compound & symmetry & system & theory & remark & result \\
\hline
LiAuB2C2 & P-3m1 & on the lattice of LiAgB2C2 & DFT (PBE) & - & mean distance to the nearest neighbour 1.910 Å; mean distance from the Au site to its 18 nearest neighbours 2.834 Å \\
β-cobalt aluminide & - & biaxially strained by -1% in the (001) plane & CHGNet 0.3.0 (machine-learned potential) & - & lowest optical phonon at the zone centre (negative if imaginary) 217.8 cm⁻¹ \\
vacancy-ordered double perovskite cesium hexachloroplumbate(IV) & - & uniaxial [111] strain of +0.75% & PBE+D3(BJ) & doubtful & hole mass (harmonic mean over directions) 2.128 m_e \\
Be$_{12}$Zr & I4/mmm & - & PET-OMat-S (machine-learned potential) & - & formation energy -0.19 eV/atom \\